## Sb2InSe4Cl in C2/m
PBEsol results
lowest zone-centre optic mode frequency (negative when imaginary): 38.89 cm-1

## SnSc8Si3N2 in Amm2
r2SCAN results
cell volume per atom: 18.6 Å³ per atom

## ZrBaGeO5 in C2/c
HSE06 results
calculated energy band gap: 5.34 eV

## GdVO4 in I41/amd, -0.75% biaxial strain in the (100) plane
HSE06 results
calculated energy band gap: 4.47 eV

## Sr3Ge2O7 in I4/mmm, [110] axis strained uniaxially by -3%
r2SCAN results
cell volume per atom: 12.0 Å³ per atom

## TiTa2Mo intermetallic in P4/mmm
PBEsol results
E_f: -0.06 eV per atom

## SrBaGe2Se4 in P2/m
PET-MAD-S 1.6 (machine-learned potential) results
E_f: -1.19 eV per atom

## D024 Pd3Hf
PBEsol results
density of states within about 0.4 eV of the Fermi energy: 0.152 states/eV per atom

## Y6Ir4AgAu intermetallic in I4/mmm
LDA results
remark: doubtful: it includes the strain energy of another functional's geometry
E_f: -0.75 eV per atom

## TiBr2I2 in Cmmm
CAM-B3LYP results
calculated lowest direct bandgap: 4.006 eV

## Ga2SbBi in P-4m2
PBEsol results
Hill-averaged shear modulus GH: 24.57 GPa
polycrystalline Young's modulus (Hill): 62.68 GPa
stiffness matrix element C11: 83.13 GPa
stiffness matrix element C12: 21.64 GPa
stiffness matrix element C13: 34.81 GPa
stiffness matrix element C33: 69.57 GPa

## KLa2MnO5 (potassium lanthanum manganese oxide) in Immm, up-up-down spin configuration
PBEsol results
magnetic moment per atom: 0.16 Bohr magnetons per atom

## Ti4V2C3N3 in P3m1
PBEsol results
remark: doubtful: two programs disagree under PBEsol
density of states within about 0.4 eV of the Fermi energy: 0.753 states/eV per atom
largest single-site spin moment (m_max): 0.289 Bohr magnetons

## C16H12Te2 in P21/c
mBEEF results
directionally averaged hole effective mass (harmonic mean): 2.933 m_0

## Cd2Sn2AsSb3 in C2, -1.5% biaxial strain in the (100) plane
r2SCAN results
cell volume per atom: 32.9 Å³ per atom

## UPd5Al2 intermetallic in I4/mmm, +2.25% biaxial strain parallel to (110), zero out-of-plane strain
PBEsol results
density of states within about 0.2 eV of the Fermi energy: 1.154 states/eV per atom
spin polarization near the Fermi level: 79.35 %
largest single-site spin moment (m_max): 1.976 Bohr magnetons
strain energy: 16.89 meV atom⁻¹
⟨σ∥⟩ (tension positive): 7.294 GPa